DFT results

formula	space group	case	method	remark	result
TiRhAl4	Cmmm, #65	-	DFT (r2SCAN)	-	density of electronic states g(E) within roughly 0.2 eV on either side of the Fermi level 0.640 states/eV per atom
Ca2P	Pnnm	on the lattice of Sr2P	WC	-	density of electronic states g(E) within roughly 0.2 eV on either side of the Fermi level 0.949 states/eV per atom
CaMg6Sc	P-6m2, #187	-	hybrid DFT (HSE06)	-	density of electronic states g(E) within roughly 0.2 eV on either side of the Fermi level 0.668 states/eV per atom
Mg3Cu2In	P4/mmm	-	DFT (r2SCAN)	-	density of electronic states g(E) within roughly 0.2 eV on either side of the Fermi level 0.311 states/eV per atom
LaAuAl5	P4/mmm, #123	-	DFT (LDA)	-	density of electronic states g(E) within roughly 0.2 eV on either side of the Fermi level 0.323 states/eV per atom
LuCu2In	Fm-3m, #225	lattice fixed to that of LuAu2In	TM	-	density of electronic states g(E) within roughly 0.2 eV on either side of the Fermi level 0.396 states/eV per atom; ⟨v_F⟩ 6.958 10⁵ m/s
ZrNbAs	I4/mmm, #139	-	TM	-	density of electronic states g(E) within roughly 0.2 eV on either side of the Fermi level 0.537 states/eV per atom
CaScPt2Zn	I-4m2, #119	-	r²SCAN+SOC	-	density of electronic states g(E) within roughly 0.2 eV on either side of the Fermi level 0.478 states/eV per atom
WV2C2	R-3m, #166	-	hybrid DFT (HSE06)	-	density of electronic states g(E) within roughly 0.2 eV on either side of the Fermi level 0.566 states/eV per atom; Hill-averaged shear modulus G_H 145.0 GPa; isotropic Young's modulus in the Voigt–Reuss–Hill (VRH) scheme 371.6 GPa; C11 539.1 GPa; C12 143.4 GPa; C13 176.3 GPa
CrPt2Ni2	C2/m	on the lattice of WPt2Ni2	DFT (r2SCAN)	-	density of electronic states g(E) within roughly 0.2 eV on either side of the Fermi level 1.266 states/eV per atom; spin polarization near the Fermi level 8.41 %; highest spin moment of any atom 2.997 μ_B
TaRuIrCo	Pmmm, #47	-	DFT (r2SCAN)	-	density of electronic states g(E) within roughly 0.2 eV on either side of the Fermi level 0.785 states/eV per atom; ⟨v_F⟩ 4.090 10⁵ m/s; polarization-averaged intraband plasma energy 5.525 eV; mean ρ_0 × λ over crystal directions 7.883 10⁻¹⁶ Ω m²
HfPtAg2	I4/mmm, #139	-	DFT (r2SCAN)	-	density of electronic states g(E) within roughly 0.2 eV on either side of the Fermi level 0.427 states/eV per atom; ⟨v_F⟩ 4.427 10⁵ m/s; polarization-averaged intraband plasma energy 4.341 eV; basal-plane Drude plasma energy ħω_p 4.982 eV; Drude ħω_p (c-axis component) 2.626 eV; mean ρ_0 × λ over crystal directions 18.57 10⁻¹⁶ Ω m²
TiCu2Al	F-43m, #216	lattice fixed to that of TiCu2Ga	DFT-PBEsol	-	density of electronic states g(E) within roughly 0.2 eV on either side of the Fermi level 0.575 states/eV per atom; ⟨v_F⟩ 3.321 10⁵ m/s; polarization-averaged intraband plasma energy 4.025 eV; mean ρ_0 × λ over crystal directions 11.35 10⁻¹⁶ Ω m²
VTa2N3	R32, #155	lattice fixed to that of VW2N3	DFT-PBEsol	-	density of electronic states g(E) within roughly 0.2 eV on either side of the Fermi level 0.058 states/eV per atom
L12 CrNi3	-	-2% [001] uniaxial strain	AM05	-	density of electronic states g(E) within roughly 0.2 eV on either side of the Fermi level 1.114 states/eV per atom; ⟨v_F⟩ 2.083 10⁵ m/s; spin polarization near the Fermi level 81.96 %; highest spin moment of any atom 2.035 μ_B; strain energy 2.766 meV per atom; uniaxial stress (+ tensile, − compressive) -3.980 GPa
Ru2Si	Fm-3m, #225	-	DFT-PBEsol	-	density of electronic states g(E) within roughly 0.2 eV on either side of the Fermi level 1.104 states/eV per atom; ⟨v_F⟩ 5.028 10⁵ m/s; polarization-averaged intraband plasma energy 7.766 eV; mean ρ_0 × λ over crystal directions 4.849 10⁻¹⁶ Ω m²
Ru2B3	P63/mmc, #194	-	DFT (LDA)	-	density of electronic states g(E) within roughly 0.2 eV on either side of the Fermi level 0.182 states/eV per atom
α′-Ag3In	Pm-3m, #221	applied [110]–[001] shear of +3.6%	DFT (r2SCAN)	-	density of electronic states g(E) within roughly 0.2 eV on either side of the Fermi level 0.289 states/eV per atom; ⟨v_F⟩ 12.62 10⁵ m/s; shear stress σ_s 0.873 GPa
Hf3NbC4	Pm-3m	-	hybrid DFT (HSE06)	-	density of electronic states g(E) within roughly 0.2 eV on either side of the Fermi level 0.151 states/eV per atom; Hill-averaged shear modulus G_H 206.2 GPa; isotropic Young's modulus in the Voigt–Reuss–Hill (VRH) scheme 492.3 GPa; C11 546.0 GPa; C12 128.8 GPa; C44 204.6 GPa
Tl2SbBi	I-42d, #122	-	SCAN	-	density of electronic states g(E) within roughly 0.2 eV on either side of the Fermi level 0.184 states/eV per atom
Au2Cu2In	C2/m, #12	-	DFT-PBEsol	-	density of electronic states g(E) within roughly 0.2 eV on either side of the Fermi level 0.294 states/eV per atom; mean ρ_0 × λ over crystal directions 8.862 10⁻¹⁶ Ω m²
BaPdZn2	R-3m, #166	biaxially strained by +1.2% in the (0001) plane	OFR2	-	density of electronic states g(E) within roughly 0.2 eV on either side of the Fermi level 0.581 states/eV per atom; ⟨v_F⟩ 5.005 10⁵ m/s; strain energy 3.185 meV per atom; mean in-plane stress (negative in compression) 1.757 GPa
Ba2PtAu	Amm2, #38	P = 3 GPa	hybrid DFT (HSE06)	-	density of electronic states g(E) within roughly 0.2 eV on either side of the Fermi level 0.497 states/eV per atom; ⟨v_F⟩ 5.502 10⁵ m/s
Cd5Zn	P-6m2	on the lattice of Mg5Zn	DFT-PBEsol	-	density of electronic states g(E) within roughly 0.2 eV on either side of the Fermi level 0.381 states/eV per atom; polarization-averaged intraband plasma energy 8.445 eV; basal-plane Drude plasma energy ħω_p 7.888 eV; Drude ħω_p (c-axis component) 9.461 eV; mean ρ_0 × λ over crystal directions 9.133 10⁻¹⁶ Ω m²; (ρλ)_ab 10.02 10⁻¹⁶ Ω m²
ZrAu2Al	Fm-3m, #225	-	DFT (LDA)	-	density of electronic states g(E) within roughly 0.2 eV on either side of the Fermi level 0.332 states/eV per atom; ⟨v_F⟩ 7.074 10⁵ m/s
Au5Si	P-62m, #189	-	DFT (r2SCAN)	-	density of electronic states g(E) within roughly 0.2 eV on either side of the Fermi level 0.346 states/eV per atom
Pt3In	P63/mmc, #194	-	BEEF-vdW	-	density of electronic states g(E) within roughly 0.2 eV on either side of the Fermi level 0.918 states/eV per atom; structural energy difference relative to the Pm-3m form 39.87 meV per atom
ZnVGe	P4/nmm, #129	-	DFT (r2SCAN)	-	density of electronic states g(E) within roughly 0.2 eV on either side of the Fermi level 0.493 states/eV per atom; polarization-averaged intraband plasma energy 3.910 eV; basal-plane Drude plasma energy ħω_p 4.419 eV; Drude ħω_p (c-axis component) 2.610 eV; mean ρ_0 × λ over crystal directions 14.29 10⁻¹⁶ Ω m²; (ρλ)_ab 11.74 10⁻¹⁶ Ω m²
LaPdGa	P-6m2, #187	-	DFT (r2SCAN)	-	density of electronic states g(E) within roughly 0.2 eV on either side of the Fermi level 0.713 states/eV per atom; ⟨v_F⟩ 4.898 10⁵ m/s; polarization-averaged intraband plasma energy 4.764 eV; basal-plane Drude plasma energy ħω_p 4.931 eV; Drude ħω_p (c-axis component) 4.411 eV; mean ρ_0 × λ over crystal directions 12.23 10⁻¹⁶ Ω m²
AuAg	Fd-3m, #227	-	rSCAN	doubtful	density of electronic states g(E) within roughly 0.2 eV on either side of the Fermi level 0.284 states/eV per atom
hexagonal Sb2Te	P-3m1	-1.6% uniaxial strain along [1-100]	vdW-DF	-	density of electronic states g(E) within roughly 0.2 eV on either side of the Fermi level 0.074 states/eV per atom; strain energy 1.103 meV per atom; uniaxial stress (+ tensile, − compressive) -0.609 GPa
ZrCoCuZn	F-43m, #216	-	DFT (r2SCAN)	-	density of electronic states g(E) within roughly 0.2 eV on either side of the Fermi level 0.417 states/eV per atom; ⟨v_F⟩ 4.075 10⁵ m/s; spin polarization near the Fermi level 16.33 %; highest spin moment of any atom 1.647 μ_B